HSE06 hybrid DFT gives ZrNiP2 (P4/nmm) (r2SCAN structure) a resistivity–mean free path product for transport along a, constant-λ approximation of 14.1 ×10⁻¹⁶ Ω m², a c-axis ρ₀λ figure of merit in the constant-mean-free-path approximation of 49.9 ×10⁻¹⁶ Ω m² and a resistivity times electron mean free path (same λ for all states, from the directional mean of the conductivity) of 18.6 ×10⁻¹⁶ Ω m².

LAK gives Ir4Ca3Si4 (No. 217) (at the r2SCAN equilibrium geometry) a ρ₀λ product (constant mean free path approximation) of 33.2 ×10⁻¹⁶ Ω m².

DFT (PBEsol) gives YCuIn (P-62m) (r2SCAN structure) a resistivity–mean free path product for transport along a, constant-λ approximation of 36.0 ×10⁻¹⁶ Ω m², a c-axis ρ₀λ figure of merit in the constant-mean-free-path approximation of 10.1 ×10⁻¹⁶ Ω m² and a resistivity times electron mean free path (same λ for all states, from the directional mean of the conductivity) of 19.4 ×10⁻¹⁶ Ω m².

DFT (PBEsol) predicts that Pd2Nb (No. 71) (r2SCAN-relaxed structure, a < b < c) has a resistivity–mean free path product for transport along a, constant-λ approximation of 5.96 ×10⁻¹⁶ Ω m², a b-axis ρ₀λ figure of merit in the constant-mean-free-path approximation of 7.92 ×10⁻¹⁶ Ω m², a c-axis ρ₀λ figure of merit in the constant-mean-free-path approximation of 15.9 ×10⁻¹⁶ Ω m² and a resistivity times electron mean free path (same λ for all states, from the directional mean of the conductivity) of 8.40 ×10⁻¹⁶ Ω m².

DFT (PBEsol) gives PdCoP (No. 129) (at the r2SCAN equilibrium geometry) a resistivity–mean free path product for transport along a, constant-λ approximation of 34.0 ×10⁻¹⁶ Ω m², a c-axis ρ₀λ figure of merit in the constant-mean-free-path approximation of 32.7 ×10⁻¹⁶ Ω m² and a resistivity times electron mean free path (same λ for all states, from the directional mean of the conductivity) of 33.5 ×10⁻¹⁶ Ω m².

r2SCAN meta-GGA gives Y3Ag3Ga8 (Immm) (r2SCAN structure, axes a < b < c) a resistivity–mean free path product for transport along a, constant-λ approximation of 27.7 ×10⁻¹⁶ Ω m², a b-axis ρ₀λ figure of merit in the constant-mean-free-path approximation of 48.6 ×10⁻¹⁶ Ω m², a c-axis ρ₀λ figure of merit in the constant-mean-free-path approximation of 29.6 ×10⁻¹⁶ Ω m² and a resistivity times electron mean free path (same λ for all states, from the directional mean of the conductivity) of 33.2 ×10⁻¹⁶ Ω m².

r2SCAN meta-GGA predicts that LuOs2Si2 (I4/mmm) (r2SCAN structure) has a resistivity–mean free path product for transport along a, constant-λ approximation of 13.4 ×10⁻¹⁶ Ω m², a c-axis ρ₀λ figure of merit in the constant-mean-free-path approximation of 9.66 ×10⁻¹⁶ Ω m² and a resistivity times electron mean free path (same λ for all states, from the directional mean of the conductivity) of 11.9 ×10⁻¹⁶ Ω m².

HSE06 hybrid DFT gives BaSn (Cmcm) (r2SCAN structure, axes c < a < b) a resistivity–mean free path product for transport along a, constant-λ approximation of 85.5 ×10⁻¹⁶ Ω m², a b-axis ρ₀λ figure of merit in the constant-mean-free-path approximation of 259 ×10⁻¹⁶ Ω m², a c-axis ρ₀λ figure of merit in the constant-mean-free-path approximation of 54.5 ×10⁻¹⁶ Ω m² and a resistivity times electron mean free path (same λ for all states, from the directional mean of the conductivity) of 88.5 ×10⁻¹⁶ Ω m².